## Ti2VSn2S10 (titanium vanadium tin sulfide) [C2/m, No. 12], 2D slab, 2-layer
HSE06+D3(BJ) results
remark: doubtful: this k-mesh is coarse for a metal
VBM depth below vacuum: 6.74 eV